Task: estimate the HSE06 on r²SCAN geometries result for an O atom (bonded to 2 Ga and 1 Zn; 2.97 Å from the defect) at interstitial H (charge -1; as H on metal; nearest metals Zn at 1.7 Å, Ga at 1.7 Å, Ga at 3.1 Å, In at 3.4 Å and In at 3.4 Å) in InGaZnO<sub>4</sub> in the amorphous state (remark: such values missed their lab check; a learned potential made the glass; usually not the lowest form at this charge; includes a lasting rearrangement of the glass).
Answer: ¹⁷O C_Q 3.67 MHz